[r2SCAN+rVV10//rev-vdW-DF2] an adlayer of MeCp on Al/Sc-terminated Al3Sc(111), 1.16 nm² cell (remark: not checked against measurements; a forced packing, past saturation): adsorbate formation energy averaged over the layer, 4.3 nm⁻², with chemical potentials set by CH₄(g) and H₂(g) = 6.86 eV
[optB88-vdW//rev-vdW-DF2] NH(ads) layer on TiSi₂(131) (C54 phase, Si/Ti-term., a < b < c), slab area 1.11 × 10⁻¹⁴ cm² per cell (remark: not checked against measurements): adsorbate formation energy averaged over the layer, 0.9 nm⁻², with chemical potentials set by NH₃(g) and H₂(g) = -1.33 eV, adsorbate formation energy averaged over the layer, 3.6 nm⁻², with chemical potentials set by NH₃(g) and H₂(g) = -1.22 eV, adsorbate formation energy averaged over the layer, 5.4 nm⁻², with chemical potentials set by NH₃(g) and H₂(g) = -1.13 eV, adsorbate formation energy averaged over the layer, 7.2 nm⁻², with chemical potentials set by NH₃(g) and H₂(g) = -0.98 eV, adsorbate formation energy averaged over the layer, 9.0 nm⁻², with chemical potentials set by NH₃(g) and H₂(g) = -0.82 eV
[optB88-vdW//rev-vdW-DF2] an adlayer of CH3C on Co/Si-terminated CoSi(100), 1.17 nm² cell (remark: not checked against measurements): adsorbate formation energy averaged over the layer, 0.9 nm⁻², with chemical potentials set by CH₄(g) and H₂(g) = 1.80 eV, adsorbate formation energy averaged over the layer, 2.6 nm⁻², with chemical potentials set by CH₄(g) and H₂(g) = 1.75 eV, adsorbate formation energy averaged over the layer, 4.3 nm⁻², with chemical potentials set by CH₄(g) and H₂(g) = 1.87 eV, adsorbate formation energy averaged over the layer, 5.1 nm⁻², with chemical potentials set by CH₄(g) and H₂(g) = 1.89 eV, adsorbate formation energy averaged over the layer, 6.0 nm⁻², with chemical potentials set by CH₄(g) and H₂(g) = 2.09 eV, adsorbate formation energy averaged over the layer, 6.8 nm⁻², with chemical potentials set by CH₄(g) and H₂(g) = 2.21 eV
[r2SCAN+rVV10//rev-vdW-DF2] P adatom overlayer on Ru(0001), slab area 1.02 × 10⁻¹⁴ cm² per cell (remark: at best metastable in rev-vdW-DF2; a forced packing, past saturation): adsorbate formation energy averaged over the layer, 16.7 nm⁻², with chemical potentials set by PH₃(g) and H₂(g) = -1.07 eV, adsorbate formation energy averaged over the layer, 17.7 nm⁻², with chemical potentials set by PH₃(g) and H₂(g) = -0.93 eV
[RPBE//rev-vdW-DF2] NH/Mo(111), slab area 1.2 × 10⁻¹⁴ cm² per cell: adsorbate formation energy averaged over the layer, 0.8 nm⁻², with chemical potentials set by NH₃(g) and H₂(g) = -0.34 eV, adsorbate formation energy averaged over the layer, 3.3 nm⁻², with chemical potentials set by NH₃(g) and H₂(g) = -0.44 eV, adsorbate formation energy averaged over the layer, 5.8 nm⁻², with chemical potentials set by NH₃(g) and H₂(g) = -0.32 eV, adsorbate formation energy averaged over the layer, 7.5 nm⁻², with chemical potentials set by NH₃(g) and H₂(g) = -0.32 eV
[RPBE//rev-vdW-DF2] an adlayer of NH2 on Ni/Si-terminated NiSi(111), 1.16 nm² cell (remark: not checked against measurements): adsorbate formation energy averaged over the layer, 0.9 nm⁻², with chemical potentials set by NH₃(g) and H₂(g) = -0.68 eV, adsorbate formation energy averaged over the layer, 3.5 nm⁻², with chemical potentials set by NH₃(g) and H₂(g) = -0.60 eV, adsorbate formation energy averaged over the layer, 5.2 nm⁻², with chemical potentials set by NH₃(g) and H₂(g) = -0.51 eV, adsorbate formation energy averaged over the layer, 6.9 nm⁻², with chemical potentials set by NH₃(g) and H₂(g) = -0.30 eV, adsorbate formation energy averaged over the layer, 8.6 nm⁻², with chemical potentials set by NH₃(g) and H₂(g) = -0.17 eV, adsorbate formation energy averaged over the layer, 10.4 nm⁻², with chemical potentials set by NH₃(g) and H₂(g) = -0.07 eV
[rev-vdW-DF2] an adlayer of CH3O on Si-terminated Mo3Si(110), 1.35 nm² cell (remark: not checked against measurements; the surface itself rearranges; at best metastable in rev-vdW-DF2; may be far too high, as forms that rebuild the surface were set aside): coverage-dependent average formation energy per adsorbate, θ = 13.3 nm⁻², relative to CH₄, H₂O and H₂ in the gas phase = 1.05 eV, coverage-dependent average formation energy per adsorbate, θ = 14.0 nm⁻², relative to CH₄, H₂O and H₂ in the gas phase = 1.28 eV
[RPBE//rev-vdW-DF2] adlayer of Cp on Si-terminated CoSi₂(111), slab area 1.49 × 10⁻¹⁴ cm² per cell (remark: not checked against measurements; a forced packing, past saturation): adsorbate formation energy averaged over the layer, 6.1 nm⁻², with chemical potentials set by CH₄(g) and H₂(g) = 8.27 eV
[rev-vdW-DF2] NH on RuAl(110) with mixed Al/Ru termination, slab area 1.01 × 10⁻¹⁴ cm² per cell (remark: not checked against measurements; the surface itself rearranges): adsorbate formation energy averaged over the layer, 13.8 nm⁻², with chemical potentials set by NH₃(g) and H₂(g) = 0.07 eV, adsorbate formation energy averaged over the layer, 15.8 nm⁻², with chemical potentials set by NH₃(g) and H₂(g) = 0.36 eV
[r2SCAN+rVV10//rev-vdW-DF2] NH₂/Rh(111), slab area 1.01 × 10⁻¹⁴ cm² per cell (remark: the slab's lower magnetic state isn't used): adsorbate formation energy averaged over the layer, 1.0 nm⁻², with chemical potentials set by NH₃(g) and H₂(g) = -0.57 eV, adsorbate formation energy averaged over the layer, 4.0 nm⁻², with chemical potentials set by NH₃(g) and H₂(g) = -0.51 eV, adsorbate formation energy averaged over the layer, 6.0 nm⁻², with chemical potentials set by NH₃(g) and H₂(g) = -0.44 eV, adsorbate formation energy averaged over the layer, 7.9 nm⁻², with chemical potentials set by NH₃(g) and H₂(g) = -0.41 eV, adsorbate formation energy averaged over the layer, 11.9 nm⁻², with chemical potentials set by NH₃(g) and H₂(g) = -0.02 eV
[RPBE//rev-vdW-DF2] an adlayer of CH3O on Si-terminated MnP-type RhSi(011) (axes b < a < c), 1.58 nm² cell (remark: not checked against measurements; the surface itself rearranges; may be far too high, as forms that rebuild the surface were set aside): coverage-dependent average formation energy per adsorbate, θ = 10.7 nm⁻², relative to CH₄, H₂O and H₂ in the gas phase = 1.50 eV, coverage-dependent average formation energy per adsorbate, θ = 11.4 nm⁻², relative to CH₄, H₂O and H₂ in the gas phase = 1.57 eV, coverage-dependent average formation energy per adsorbate, θ = 12.0 nm⁻², relative to CH₄, H₂O and H₂ in the gas phase = 1.85 eV
[optB88-vdW//rev-vdW-DF2] NH adlayer on Si-terminated TaSi₂(101̄2), slab area 1.53 × 10⁻¹⁴ cm² per cell (remark: not checked against measurements; the surface itself rearranges; at best metastable in rev-vdW-DF2): adsorbate formation energy averaged over the layer, 16.4 nm⁻², with chemical potentials set by NH₃(g) and H₂(g) = -0.58 eV
[rev-vdW-DF2] CN overlayer on the Si-terminated (011) face of PtSi (b < a < c axis setting), slab area 1.58 × 10⁻¹⁴ cm² per cell (remark: not checked against measurements; the surface itself rearranges): coverage-dependent average formation energy per adsorbate, θ = 5.7 nm⁻², relative to CH₄, NH₃ and H₂ in the gas phase = 2.53 eV, coverage-dependent average formation energy per adsorbate, θ = 6.3 nm⁻², relative to CH₄, NH₃ and H₂ in the gas phase = 2.62 eV
[RPBE//rev-vdW-DF2] N adatom overlayer on Ni(111), slab area 0.85 × 10⁻¹⁴ cm² per cell (remark: not checked against measurements; the surface itself rearranges): average formation energy per adsorbate at a coverage of 9.4 nm⁻², relative to gas-phase N₂ = 0.44 eV
[RPBE//rev-vdW-DF2] CH₂CHCH₂ overlayer on the Si-terminated (011) face of IrSi (b < a < c axis setting), slab area 1.57 × 10⁻¹⁴ cm² per cell (remark: not checked against measurements): adsorbate formation energy averaged over the layer, 0.6 nm⁻², with chemical potentials set by CH₄(g) and H₂(g) = 2.93 eV, adsorbate formation energy averaged over the layer, 7.6 nm⁻², with chemical potentials set by CH₄(g) and H₂(g) = 4.30 eV
[rev-vdW-DF2] an adlayer of CN on Si/Ti-terminated Ti5Si3(0001), 1.44 nm² cell (remark: not checked against measurements; the surface itself rearranges; at best metastable in rev-vdW-DF2): coverage-dependent average formation energy per adsorbate, θ = 6.9 nm⁻², relative to CH₄, NH₃ and H₂ in the gas phase = 1.67 eV, coverage-dependent average formation energy per adsorbate, θ = 8.3 nm⁻², relative to CH₄, NH₃ and H₂ in the gas phase = 1.83 eV